First-principles data

formula  symmetry  system  method  remark  result
Cs2FeF4  I4/mmm  -  HSE06  doubtful  directionally averaged hole effective mass (harmonic mean) 4.769 m₀
SiP  R3m  -  r2SCAN+D3(BJ)  -  directionally averaged hole effective mass (harmonic mean) 0.433 m₀
YMn3Ga4O12  Im-3  -  r2SCAN+rVV10  not the ground state  directionally averaged hole effective mass (harmonic mean) 3.655 m₀; largest local magnetic moment (spin contribution) 3.457 μB
Hf2SSe3  Pmn21  sheet, 3 layers  LDA  -  directionally averaged hole effective mass (harmonic mean) 0.175 m₀
Sn3SiO8  P3  -  r2SCAN-L  doubtful  directionally averaged hole effective mass (harmonic mean) 4.287 m₀
InAl4P3As2  Imm2  -  r2SCAN  -  directionally averaged hole effective mass (harmonic mean) 0.326 m₀
Ba4S3O  P-43m  -  BEEF-vdW  doubtful  directionally averaged hole effective mass (harmonic mean) 2.746 m₀
Be3HgTeS3  R3m  -  r2SCAN  -  directionally averaged hole effective mass (harmonic mean) 0.348 m₀; isotropic shear modulus μ (Hill approximation) 35.59 GPa; isotropic Young's modulus in the Voigt–Reuss–Hill (VRH) scheme 91.67 GPa; alloy formation enthalpy from the P-43m parent compounds Be3HgTe4 and Be3HgS4 63.38 meV atom⁻¹; Poisson's ratio (Voigt–Reuss–Hill average) 0.288; polycrystalline longitudinal sound velocity 4.928 km s⁻¹
Cs2SnBr3ClI2  Fmm2  -  M06-SX  doubtful  directionally averaged hole effective mass (harmonic mean) 1.046 m₀
ordered Ba0.75Sr0.25O  Cmmm  -  LDA  -  directionally averaged hole effective mass (harmonic mean) 0.892 m₀
NaMgCuF6  P312  -  PBEsol  doubtful  directionally averaged hole effective mass (harmonic mean) 6.935 m₀
calcium hydride fluoride  Pmc21  -  PBEsol  doubtful  directionally averaged hole effective mass (harmonic mean) 4.202 m₀
lithium orthoniobate  Pmn21  -  TASK  doubtful  directionally averaged hole effective mass (harmonic mean) 3.669 m₀
Al5GaN5P  R3  -  PBEsol  -  directionally averaged hole effective mass (harmonic mean) 0.896 m₀; median photon energy of the optical transitions 6.724 eV; alloy formation enthalpy from the R3 parent compounds Al6N5P and Ga6N5P -8.610 meV atom⁻¹
Sr2Ca2SiGe  Imma  -  r2SCAN  -  directionally averaged hole effective mass (harmonic mean) 0.420 m₀; alloy formation enthalpy from the P4/nmm parent compounds SrCaGe and SrCaSi 0.022 meV atom⁻¹; Poisson's ratio (Voigt–Reuss–Hill average) 0.242; polycrystalline longitudinal sound velocity 4.471 km s⁻¹; transverse wave speed c_T in a polycrystalline solid 2.609 km s⁻¹; Debye temperature derived from elastic moduli 272.7 K
SrPS4  P-1  -  r2SCAN  -  directionally averaged hole effective mass (harmonic mean) 0.903 m₀
RbNaSe  P4/nmm  -  MGGAC  doubtful  directionally averaged hole effective mass (harmonic mean) 1.414 m₀
Na4AgI5  R-3m  -  r2SCAN-L  -  directionally averaged hole effective mass (harmonic mean) 1.224 m₀
Tl2Cu2HfSe4  C2/m  -  r2SCAN  doubtful  directionally averaged hole effective mass (harmonic mean) 0.738 m₀
Na5H4F  C2/m  -  r2SCAN+D3(BJ)-ATM  -  directionally averaged hole effective mass (harmonic mean) 1.752 m₀
In5SbP2S3  Pmm2  -  r2SCAN  -  directionally averaged hole effective mass (harmonic mean) 0.188 m₀; median photon energy of the optical transitions 4.409 eV; alloy formation enthalpy from the Pmm2 parent compounds In5Sb3S3 and In5P3S3 14.91 meV atom⁻¹
K4SnPbSe2Te2  Pm  -  LDA  -  directionally averaged hole effective mass (harmonic mean) 0.540 m₀
Ca6SnSiNF  F-43m  -  BEEF-vdW  doubtful: the gap is so narrow that the bands may be inverted  directionally averaged hole effective mass (harmonic mean) 0.078 m₀
MgGeAsP  I212121  -  r2SCAN  -  directionally averaged hole effective mass (harmonic mean) 0.258 m₀; isotropic shear modulus μ (Hill approximation) 32.54 GPa; isotropic Young's modulus in the Voigt–Reuss–Hill (VRH) scheme 83.84 GPa; Poisson's ratio (Voigt–Reuss–Hill average) 0.288; polycrystalline longitudinal sound velocity 5.495 km s⁻¹; transverse wave speed c_T in a polycrystalline solid 2.998 km s⁻¹